With vdW-DF-C09, we obtain for L12 TaIr3 (space group Pm-3m) (+2.25% biaxial strain in the (001) plane) (remark: without LO-TO splitting) a highest Γ-point phonon frequency of 175 1/cm.
With PW91, we obtain for defect chalcopyrite CdGa2Te4 (space group I-4, No. 82) ((100)-plane biaxial strain: -2%) (remark: doubtful) a conduction-band effective mass of 0.12 m₀.
Calculations on cubic ZrCoSb (space group F-43m, No. 216) (constrained to the ZrCoBi lattice) with WC yield a directionally averaged hole effective mass (harmonic mean) of 1.299 m₀ and a largest atomic spin magnetic moment of 0.000 μB.
With rSCAN, we obtain for trigonal Ga3Al3P5As (space group P3m1, No. 156) a conduction-band effective mass of 0.32 m₀.
With DFT-LDA, we obtain for trigonal GaAlN2 (space group P3m1, No. 156) ((0001)-plane biaxial strain: +2.4%) a calculated minimum direct band gap of 2.438 eV.
Calculations on a nanosheet of CuF2 (ε_biax = +2.4% in plane) with rSCAN yield an electron affinity χ of 6.48 eV.
With r2SCAN meta-GGA, we obtain for monoclinic TiNb2TaC4 (space group P2/m, No. 10) ((010)-plane biaxial strain: +1.6%) an a-axis lattice constant of 5.522 angstrom, a lattice parameter b of 3.116 angstrom, a c-axis length of 5.532 angstrom, a density of 8.556 g/cm^3, an average nearest-neighbor distance of 2.224 angstrom and a shortest bond length from Ta to its first coordination sphere of 2.221 angstrom.
With GGA-PBEsol, we obtain for monoclinic Co6Pd (space group C2/m, No. 12) ((001)-plane biaxial strain: +1.2%) an average DOS within approximately ±0.2 eV of the Fermi level of 1.063 states/eV per atom, a spin polarization ratio near the Fermi energy of -73.74 %, a largest atomic spin magnetic moment of 1.712 μB, a strain energy of 3.152 meV atom⁻¹ and a mean biaxial stress (tension positive) of 3.787 GPa.
Calculations on hexagonal B6N5P (space group P-6m2, No. 187) with rev-vdW-DF2 (remark: doubtful: the gap is so narrow that the bands may be crossed or inverted) yield a calculated bandgap of 0.08 eV.
Calculations on orthorhombic Pd5PtGe3 (space group Amm2, No. 38) ((001)-plane biaxial strain: +3%, cell clamped out of plane) with PET-OMAD-S (machine-learned potential) yield a strain energy of 27.00 meV atom⁻¹ and a mean biaxial stress (tension positive) of 8.979 GPa.
With GGA-PBEsol, we obtain for Ba2TiPbO6 (space group Fm-3m) (remark: without LO-TO splitting) a highest Γ-point phonon frequency of 722 1/cm.
With HSE06@PBE, we obtain for tetragonal LaYAl2O6 (space group P4/mmm, No. 123) (under an applied pressure of 4.5 GPa) a calculated bandgap of 4.93 eV.